crystal, space group, system, theory, remark, result
Ga2SnO4, Ama2, (011) surface, DFT-r2SCAN, may be polar, E_surf 1.05 J/m^2
Ca3Ti2O7, I4/mmm, "(001) surface, atoms: as cut", band alignment in G0W0 (on r²SCAN's bands), from the mean of two faces 2.6 eV apart, ionization energy (G0W0) 5.60 eV; G0W0 electron affinity 1.69 eV
LiScZn17, R3m, -, r²SCAN+rVV10, -, elongation of the Wulff shape 1.01; particle flatness (Wulff model) 1; dominant facet family's share of the equilibrium crystal shape (ECS) area 27 %; area-weighted mean surface energy from the Wulff construction 1.20 J/m^2; E_f of a 5 nm nanoparticle 0.007 eV atom⁻¹; equilibrium morphology sphericity 0.96
double perovskite Ba2LuNbO6, -, -, DFT-r2SCAN, -, bulk elastic modulus 154 GPa